Calculations on CsAgCdSe2 [I-4m2] (on the lattice of CsAgCdTe2) with evGW0@r²SCAN yield a computed band gap of 1.83 eV.
With HSE, we obtain for MnCo3Pd [Imm2, No. 44] (-2.4% biaxial strain in the (010) plane) a computed band gap of 0.00 eV.
Calculations on Cu2GaAlO4 [P-3m1, No. 164] (-0.8% biaxial strain in the (0001) plane) with r²SCAN (remark: doubtful: two programs disagree under PBEsol) yield a hole mass (harmonic mean over directions) of 4.723 m_e and a mean in-plane stress, positive in tension of -2.778 GPa.
With rVV10, we obtain for alpha-tetrathiafulvalene (C6H4S4) [P21/c, No. 14] a lowest optical phonon at the zone centre (negative if imaginary) of 40.88 cm⁻¹.